compound, symmetry, method, remark, result
LaAsS3, Pna21, r²SCAN, signs depend on the cell's orientation, piezoelectric strain coefficient (d15) -14.0 pC/N; piezoelectric strain coefficient (d24) -26.9 pC/N; piezoelectric strain coefficient (d31) 6.4 pC/N; piezoelectric strain coefficient (d32) -5.8 pC/N; piezoelectric strain coefficient (d33) -3.2 pC/N
tetragonal SrYCoO4, I4mm, r2SCAN+U, signs depend on the cell's orientation, piezoelectric strain coefficient (d15) 6.2 pC/N; piezoelectric strain coefficient (d31) 1.3 pC/N; piezoelectric strain coefficient (d33) -2.5 pC/N
Ca3Ti2O7, Cmc21, r²SCAN, signs depend on the cell's orientation, piezoelectric strain coefficient (d15) -0.5 pC/N; piezoelectric strain coefficient (d24) 41.7 pC/N; piezoelectric strain coefficient (d31) -14.8 pC/N; piezoelectric strain coefficient (d32) 5.7 pC/N; piezoelectric strain coefficient (d33) 25.0 pC/N
FeV(P2O7)2, P1, r2SCAN+U and HSE06, signs depend on the cell's orientation, piezoelectric strain coefficient (d21) -0.5 pC/N; piezoelectric strain coefficient (d22) -0.1 pC/N; piezoelectric strain coefficient (d23) 0.0 pC/N; piezoelectric strain coefficient (d24) -2.5 pC/N; piezoelectric strain coefficient (d25) 0.5 pC/N; piezoelectric strain coefficient (d26) 1.3 pC/N